Calculated properties

Crystal	Symmetry	Functional	Result
TiF4	No. 14	r²SCAN+rVV10	average QTAIM atomic volume of Ti 6.7 Å3; average QTAIM atomic volume of F 13.7 Å3
K2ThI2Br4	I4/mmm	r²SCAN+rVV10 shifted to the HSE06 gap	static index of refraction (electronic only) 1.85; high-frequency dielectric constant ε_∞ 3.44; RI at 589 nm 1.91; Δn(λ → ∞) 0.032; birefringence Δn at 589 nm 0.041; Abbe number 23
Bi3OsO7	No. 4	r2SCAN meta-GGA	absolute value of the spin moment μ_S at the Os site (SOC included) 1.07 μ_B
Ti2TaMo2	No. 166	r2SCAN meta-GGA	electric field gradient (EFG) V_zz at titanium nuclei -0.31 ×10²¹ V/m²; asymmetry parameter of the electric field gradient at Ti 0.00; Ti NQCC (absolute value) 1.83 MHz; highest Ti NQR frequency 0.392 MHz; electric field gradient (EFG) V_zz at tantalum nuclei 5.23 ×10²¹ V/m²; asymmetry parameter of the electric field gradient at Ta 0.00